Simulation summary

tetragonal Au-Ag-Zn compound Au2AgZn in P4/mmm, no. 123, (110)-oriented surface, 8.5 Å film / r²SCAN / electronic density of states near the Fermi level (within about 0.2 eV): 0.257 states/eV per atom